Calculations on SrPtUO6 [P-31c] with r2SCAN+SOC yield a valence-band spin splitting of 0.00 meV, a coefficient α of the SOC-induced valence-band spin splitting of 0.00 eV Å, a spin splitting of the conduction band of 0.00 meV and a spin-splitting parameter α of the conduction band of 0.00 eV Å.
With DFT-r2SCAN, we obtain for Ag3AlCa [#194] a reflectivity for light of wavelength 450 nm of 63 %, a reflectivity for light of wavelength 550 nm of 70 %, a reflectivity for light of wavelength 633 nm of 74 % and a reflectivity for light of wavelength 650 nm of 75 %.